r²SCAN+rVV10 predicts that amorphous As50Se10Te40 (remark: a learned potential made the glass; its conductivities tend to be high) has a minimum thermal conductivity at 300 K (Cahill-Pohl model) of 0.27 W m-1 K-1, a κ_min (Cahill-Pohl, high-T limit) of 0.27 W m-1 K-1, a vL of 2.31 km s⁻¹ and a transverse sound velocity of 1.24 km s⁻¹.